Calculated properties

formula	case	theory	remark	number of free carriers per dopant atom in the host bands
fluorine-doped 2H-WSe2 (P63/mmc) at a doping level of 3.2×10²⁰ atoms/cm³ (1% Se-site substitution)	bulk vdW solid, neutral dopant array, undoped-host lattice parameters from r2SCAN+rVV10, site point group m, SOC off	TASK on r²SCAN+rVV10 geometries	not checked against measurements; another form is close in energy, and other methods may prefer it; one dopant per cell can't show mixed charge states	0.00
Ge (Fd-3m) with Pb on 0.781% of the Ge sites (3.4×10²⁰ cm⁻³)	periodic array of neutral dopants, at the undoped r2SCAN lattice, no spin-orbit coupling, conduction band edge taken at L	TASK on r²SCAN geometries	not checked against measurements	0.00
β-Ga2O3:Mn (C2/m) with [Mn] = 3.2×10²¹ cm⁻³ (8.33% of the Ga sites)	charge-neutral periodic doping, site bonded to 6 oxygen atoms, cell fixed to the undoped r2SCAN lattice, dopant site symmetry m, no spin-orbit interaction	r²SCAN	not checked against measurements; another form is close in energy, and other methods may prefer it; one dopant per cell can't show mixed charge states	0.00
InSb (F-43m) with Bi on 6.25% of the Sb sites (9.0×10²⁰ cm⁻³)	periodic array of neutral dopants, at the undoped r2SCAN+rVV10 lattice, no spin-orbit coupling	TASK on r²SCAN geometries	not checked against measurements	0.00